Calculated properties

- unmodified TiC (100) surface, ordered monolayer of the phosphonic acid C6H7O3P (R-PO(OH)2 → RPO3H* + ½ H2, R = phenyl): optB88-vdW on rev-vdW-DF2 geometries (remark: this kind of calculation missed its lab check) packing density with the lowest energy per molecule (out of 3.06, 3.57 and 4.29) 3.57 molecules/nm²
- Ta in Im-3m, randomly distributed substitutional Ru on Ta sites, defect-to-lattice-site ratio 3.0:100: r2SCAN on PBEsol geometries density of states at the Fermi level 1.1 states/(eV atom)
- N on O's site near the interface of amorphous SiO2 on amorphous InGaZnO4, 2.5 Å into the amorphous InGaZnO4 from interface 1, at a site bonded to 1 Ga + 1 In + 1 Zn: HSE06 (remark: one site in one model; its depth differs with its charge) net spin moment (charge state +5) 0.00 μB, length of the N atom's shortest bond, to O (charge state +5) 1.166 Å, intrinsic atomic orbital (IAO) charge of the N atom (charge state +5) 0.36 e
- bare Ni(111), ordered monolayer of the phosphonic acid C12H11O3P (R-PO(OH)2 → RPO3H* + ½ H2, R = biphenyl-4-yl): BEEF-vdW on rev-vdW-DF2 geometries (remark: this kind of calculation missed its lab check) packing density with the lowest energy per molecule (out of 3.21, 3.85 and 4.81) 3.21 molecules/nm²
- HF + HCl attack on the B-O bond of the borosilicate glass cluster BF2-OSi(OH)3, aqueous phase, 3 more waters included explicitly, 1 mol dm⁻³ etchant with its components already associated, proceeds associatively: ωB97M-V/SMD//B3LYP-D4 (remark: this method missed its lab check) electronic energy of the reactant complex relative to the separated reactants -51.2 kJ/mol, electronic energy of the first intermediate relative to the separated reactants (adduct) -120.0 kJ/mol, electronic energy of the second transition state relative to the separated reactants (H transfer) -97.9 kJ/mol, electronic energy of the second intermediate relative to the separated reactants (adduct) -104.6 kJ/mol, electronic energy of the product complex relative to the separated reactants -114.6 kJ/mol
- wurtzite AlN co-doped with Ti on 2.08% of cation sites and C on 2.08% of anion sites, 0 GPa, one Al47TiCN47 quasirandom supercell, spatially uniform +P to −P switching through P6_3/mmc: r2SCAN (remark: not checked against measurements) switching barrier 223.4 meV per formula unit, energy of the reversed state relative to the start, with the dopants left in place 8.1 meV per formula unit, spontaneous polarization (half the charge switched along c) 133.8 μC/cm²
- TiB2 in P6/mmm, Fe dissolved, rich limits from the elemental reference phases or the onset of spontaneous vacancy formation, neglecting secondary compound phases: PBEsol on r2SCAN geometries (remark: the same calculation in r2SCAN missed its lab check; may not be converged with the cell's size; this route is in doubt) equilibrium activation energy of diffusion by Ti vacancies, from its most stable site (Ti-rich) 11.43 eV, equilibrium activation energy of diffusion by Ti vacancies, from its most stable site (B-rich) 7.44 eV
- interstitial oxygen near the interface between amorphous Al2O3 and the underlying amorphous InGaZnO4, d = 6.0 Å from interface 2 into the a-InGaZnO4, bonded to 2 O (charge +2), bonded to 1 Ga, 3 In and 1 Zn (charge -2): r2SCAN (remark: one site in one model; a metastable level in HSE06; the glass itself may hold the carrier; the defect moves or rebonds away from this site; not converged with the cell's size; the same calculation in HSE06 missed its lab check) transition level above valence band of amorphous InGaZnO4 (+1/0) 0.25 eV
- clean Ge(100)-p(2×2) surface with asymmetric dimers, surface Ge atom (bonded to 3 Ge, and to N of the adsorbate; 0.6 Å below the adsorbate-free surface's top heavy atom; one of 2 alike) beside intact adsorbed Zr(NMe2)4, adsorbed at a surface density of 0.78 × 10¹⁴ per cm²: HSE06 ΔSCF on r2SCAN+rVV10 geometries (remark: its lab check passed, but had no case like this; a 3p hole stands in for the 3d one) core-level Ge 3d5/2 binding energy (from the vacuum level of the adsorbate-free surface, calibrated to one measured line) 34.06 eV, core-level Ge 3d5/2 binding-energy shift (relative to the substrate's own line) 0.24 eV
- the reaction CHOH* → CH* + OH* on Si-terminated HfSi(210) (axes b < c < a): optB88-vdW//rev-vdW-DF2 (remark: not checked against measurements) reaction energy (each species adsorbed separately) -1.45 eV
- reaction SiH4* → SiH3* + H* on Si-terminated PtSi(011) (axes b < a < c) precovered with 3.8 CH3 per nm², 1.58 nm² surface supercell: RPBE//rev-vdW-DF2 reverse activation barrier from the separately adsorbed products 1.95 eV, energy of the transition state relative to the gas-phase reactant 0.91 eV
- β-Ga2O3, pair made of an O interstitial and a H interstitial defect, spin magnetic moments of 1 and 0 μB in charge states +2 and +1, respectively: r2SCAN (remark: the pair isn't bound at some charges; the host also self-traps holes; from an extrapolated curve; such barriers missed their lab check, and real ones can be far lower) classical capture barrier from the configuration-coordinate curves (hole capture at charge +1) 0.29 eV, Marcus capture barrier (hole capture at charge +1) 0.30 eV
- HCHO* dissociation to CH2* + O* over ε-TaN(10-11) with N termination: harmonic transition-state theory on rev-vdW-DF2 (remark: this method missed its lab check on barriers) log10 of the forward rate constant in s⁻¹ (200 °C) 5.2, log10 of the forward rate constant in s⁻¹ (300 °C) 6.6, log10 of the forward rate constant in s⁻¹ (400 °C) 7.6, log10 of the backward rate constant in s⁻¹ (300 °C, per site at unit coverages) -6.7, log10 of the reaction probability per collision from the gas (300 °C) 0.0
- MgO in Fm-3m, Al on Mg's site next to Ti on Mg's site, charge +1, spin 1, about C2v symmetry, nucleus: O with 1 Al at 1.96 Å, 4 Mg at 2.08 to 2.30 Å and 1 Ti at 2.16 Å, 2.16 Å from the atom with the most spin, mean of 2 alike: HSE06 isotropic ¹⁷O hyperfine coupling a 1.45 MHz, axial ¹⁷O hyperfine coupling b (A∥ = a + 2b) 1.05 MHz, quadrupole coupling eQVzz/h of ¹⁷O -1.34 MHz, field-gradient asymmetry η 0.02, net spin on the atom (in its Voronoi cell) 0.039 electrons, net p spin on the atom (in its PAW sphere) 0.006 electrons
- subsurface interstitial F under the Al/Ru-terminated RuAl(110) surface, the most weakly bound atom of an adsorbed layer of 10.5 F atoms/nm² (8 per cell), with the others left on the surface, most stable site 2.15 to 4.3 Å deep: r2SCAN+rVV10 on rescaled rev-vdW-DF2 geometries (remark: the same calculation in rev-vdW-DF2 missed its lab check on pure metals; the slab may have a lower magnetic state; metastable, as a structure with a displaced host atom lies over 1 eV lower; reference state: metastable, as a structure with a displaced host atom lies over 1 eV lower) energy relative to F on the surface 3.54 eV
- Si(100)-(2×1), with one F on each dimer atom, one impact of a neutral 15 eV Ar atom, incident along the normal, aimed at a point 0.1 Å from the middle of the widest gap between the top atoms, on a line that passes 1.89 Å from Si 1.2 Å below the top and 0.15 Å from Si 2.5 Å below the top, slab at 0 K: PBEsol on r2SCAN geometries (remark: not checked against measurements; one trajectory, not a mean) lasting energy change (of the relaxed slab and whatever left it, at rest, over the untouched slab and the free projectile) 4.91 eV
- single Si atom adsorbed on Ru(0001) with a monolayer of H in the fcc hollow sites: rev-vdW-DF2 (remark: the same calculation in r2SCAN+rVV10 missed its lab check on barriers) hopping diffusion barrier in the easiest direction 0.705 eV
- Bi3SbTe6 in R-3m, P interstitial defect, ordered alloy: r2SCAN+rVV10 distance from the P atom to its nearest neighbour, Te (charge +3) 2.53 Å, distance from the P atom to its nearest neighbour, Te (charge +1) 2.42 Å, distance from the P atom to its nearest neighbour, Te (charge -1) 2.43 Å
- clean Rh(111) surface, band of the Si-H stretch of SiH bonded to three Rh (one mode per cell) at the reacting site after the step SiH2Cl* → SiH2* + Cl* (earlier: SiH2Cl2 dissociates at its bond to Cl), 1.0 nm² supercell: PBEsol (remark: the product may have lower forms) mean length of the stretching bonds 1.506 Å
- initially bare amorphous HfO2, then modified (O replaced by 2 Cl: 7.5 per nm²), recoil ejection of HfCl3 from the surface, kick along the outward normal to the group HfCl3 as a whole, which has 3 Hf-Cl bonds to the surface and whose Hf lies 1.39 Å below the highest atom, 1.19 nm² cell at 0 K: r2SCAN molecular dynamics (remark: not checked against measurements; it probably comes clear as an ion, and the cost of making it neutral is counted; it passes close to another atom; a learned potential made the glass; the threshold for a recoil of one of its atoms alone could be quite different) threshold recoil energy (at which the Hf leaves as HfCl4) 4.38 eV
- near-interface V_Ga-3H complex at Al2O3 on GaN(0001), interface 1 (Al2O3 on Ga-polar GaN(0001)), 0.8 Å into the GaN: TASK (remark: one site in one model; a metastable level in HSE06; the defect moves or rebonds away from this site; includes a wider rearrangement of the stack; the same calculation in HSE06 missed its lab check) transition level above valence band of GaN (+3/+2) 0.92 eV
- bare W(110), C atom (in C8H23N4Zr; bonded to H and N, and to 3 W of the surface) of reacted Zr(NMe2)4 (split into C8H23N4Zr (on W) and H (on W)), coverage 0.88 per nm²: PBEsol ΔSCF on r2SCAN+rVV10 geometries (remark: not checked against measurements; other products may be lower) core-level C 1s binding-energy shift (relative to C bonded to 3 H and N in gaseous Zr(NMe2)4, a mean over 8 such atoms, after adding the adsorbate-free surface's work function) -1.43 eV
- amorphous InGaZnO_x (In/Ga/Zn molar ratio 5/1/3), O atom (bonded to 3 In and 1 Zn; 3.85 Å from the defect) at interstitial H (charge +1; as a hydroxyl; nearest metals Zn at 2.4 Å, Zn at 2.5 Å, Zn at 2.5 Å, In at 2.6 Å and In at 2.7 Å): r2SCAN (remark: such values missed their lab check; a learned potential made the glass; the structure isn't a minimum in HSE06; includes a lasting rearrangement of the glass) quadrupole coupling C_Q of ¹⁷O -2.76 MHz, field-gradient asymmetry η 0.48
- ZnTe in F-43m, H on Te's site, charge +1, H relaxed off the site, like an interstitial beside a vacancy, no free-carrier scattering, 1e20 defects/cm³: PBEsol (partly with r2SCAN force constants) + T-matrix and Boltzmann transport (remark: the same calculation in r2SCAN missed its lab check on dopants that give free carriers; the defect's scattering is probably a little low) lattice thermal conductivity at 300 K (with only the defect's force-constant change) 6.47 W/(m K)